DFT results

| Crystal | Symmetry | System | Theory | Result |
|---|---|---|---|---|
| tetragonal Cs2PtI2Cl4 | I4/mmm | - | r²SCAN+rVV10 | net spin moment 0.0 Bohr magnetons per atom |
| hexagonal HfMoSi | P-62m | - | DFT-r2SCAN | atomic volume 16 Å3/atom |
| cubic RaPbSe2 | Fm-3m | - | optB86b-vdW | net spin moment 0.0 Bohr magnetons per atom |
| hexagonal Cs2KCd3 | P6_3/mmc | - | DFT-r2SCAN | E_f 0.0 eV/atom |
| tetragonal rubidium niobate | P4bm | - | r²SCAN+rVV10 | modulus of rigidity (G) 36 GPa; tensile modulus 97 GPa |
| rhombohedral NbVCl6 | R3 | - | r²SCAN+U+rVV10 | computed band gap Eg 0.5 eV |
| monoclinic Rb2Sn2BrF5 | Cm | - | DFT-HSE06 | net spin moment 0.0 Bohr magnetons per atom |
| tetragonal Mn4GeSe2 | I4/mmm | - | DFT-r2SCAN | atomic volume 22 Å3/atom |
| monoclinic LaLu3S6 | P2_1/m | - | DFT-r2SCAN | E_f -2.4 eV/atom |
| tetragonal potassium tetrabromoplatinate(II) | P4/mmm | compare: mixture | LDA against the same mixture | formation energy with respect to competing phases (LDA) 45 meV atom⁻¹ |
| rhombohedral NaCu4S4 | R-3m | - | DFT-r2SCAN | atomic volume 17 Å3/atom |
| TlInTeSe | Ima2 | - | rev-vdW-DF2 | E_f -0.4 eV/atom |